DFT results

monoclinic sodium indium phosphide NaInP (C2/m), neutral Na vacancy defect (v_Na), 36-atom simulation cell by DFT (r2SCAN) → calculated largest energy gap near the Fermi level 0.791 eV, calculated energy gap between occupied and unoccupied states 0.000 eV